| formula | space group | theory | density of states within about 0.4 eV of the Fermi level [states/eV per atom] | spin polarisation near the Fermi level [%] | highest zone-centre vibration of the computed cell [cm⁻¹] | energy of mixing from Mn4N and Fe4N in the Pm-3m structure [meV/atom] |
|---|---|---|---|---|---|---|
| Fe<sub>2</sub>Mn<sub>2</sub>N | P4/mmm | r2SCAN | 0.460 | -38.75 | 674.1 | -73.33 |